Calculated properties

Crystal	Symmetry	Case	Method	Shortest W–F separation, defect charge +6 [Å]	Shortest W–F separation, defect charge +5 [Å]	Shortest W–F separation, defect charge +4 [Å]	Shortest W–F separation, defect charge +3 [Å]	Shortest W–F separation, defect charge +2 [Å]	Shortest W–F separation, defect charge +1 [Å]
rutile MgF2	P42/mnm	interstitial W	DD-RSH-CAM	1.80	1.85	1.93	2.00	2.06	2.12